Computed values

Within DFT (LDA), a (11-20) slab of trigonal ordered CuIn₀.₅Al₀.₅Se₂ [P-3m1] (7.9 Å thick film) (remark: doubtful: it includes the strain energy of another functional's geometry) is found to have a surface energy per unit area of 0.46 J/m2.
Within PBEsol+D3(BJ), a (010) slab of monoclinic ordered Hg₀.₂₅Zn₀.₇₅S [Cm] (7.7 Å thick film) (remark: doubtful: it includes the strain energy of another functional's geometry) is found to have a surface energy per unit area of 0.70 J/m2.
Within DFT-PBE, the (001) surface of LiScTe4 [P21/c] (3.5 Å film) (remark: doubtful: it includes the strain energy of another functional's geometry) is found to have a surface energy per unit area of 0.33 J/m2.
Within DFT-PBE, a (100) slab of BCT-ZnO (11.1 Å thick film) (remark: doubtful: it includes the strain energy of another functional's geometry) is found to have a surface energy per unit area of 0.63 J/m2.